DFT results

TiHfO<sub>4</sub> in #141 / DFT (PBEsol) / computed VBM–CBM gap 1.33 eV; vs experimental value: TiHfO4 (orthorhombic, Pbcn): optical gap = 3.42 eV (film, as deposited, indirect allowed transition, XPS Hf:Ti 0.48:0.52, optical absorption)
AlGa<sub>3</sub>P<sub>4</sub> in #156, neutral Ga-on-Al antisite defect (GaAl), relative to the pure elements, supercell of 32 atoms / DFT (PBE) / E<sub>form</sub> 0.43 eV
WNb<sub>3</sub>S<sub>3</sub>Se<sub>4</sub>Te in #8 / r²SCAN+D3(BJ) / mean W–neighbor distance (6 nearest neighbors) 2.581 angstrom / mean Nb–neighbor distance (6 nearest neighbors) 2.550 angstrom
zinc-blende ZnTe(110), slab thickness = 10.9 Å / DFT (PBE) / surface energy per unit area 0.25 J/m^2; vs experimental value: surface energy = 0.56 J/m² ((110) face, fracture energy, fracture experiments)